DFT results

At the r²SCAN with semicore states level, an In atom (bonded to 6 O at 2.08 to 2.60 Å) in a-InGaZnO4 at a low density of 5.53 g/cm³ (pristine structure from quench run 3) (remark: such values missed their lab check, which had only other elements; a learned potential made the glass) shows a quadrupole coupling constant C_Q of ¹¹⁵In of 163 MHz.
At the r²SCAN-D4/SMD//B3LYP-D4 level, the aqueous cleavage of the Ge-Ge bond of Ge(GeH3)3-GeH3 (a cluster model of germanium) by water (3 further explicit waters, in pure water, direct path with no adduct) (remark: this method missed its lab check; the change with temperature is unreliable; rough, as its top isn't a saddle; ωB97M-V's barriers for Ge and SiGe are far above those from measured etch rates) shows a log10 of the pseudo-first-order Eyring rate constant per bond in s⁻¹ at 80 °C in pure water of -15.4 and a log10 of the pseudo-first-order Eyring rate constant per bond in s⁻¹ at 160 °C in pure water of -11.5.
According to r²SCAN+rVV10, a slab model of the orthorhombic Pca21 ZrO2 (011) surface (free-standing, 8 cation layers) (polar axis along c, 3 NH3 adsorbed on each surface per 38 Å² cell) (remark: not checked against measurements; it may have no barrier to the lower form; only metastable) has a layer-resolved ECoN, cation layer 7 from the positive (P+) polar surface of 6.6 and a layer-resolved ECoN, cation layer 8 from the positive (P+) polar surface of 6.7.
According to optB88-vdW//rev-vdW-DF2, CHCC(ads) → CH(ads) + C2(ads) on Ru(0001) (remark: the same calculation in rev-vdW-DF2 missed its lab check) has a forward activation barrier from the adsorbed reactant of 1.01 eV.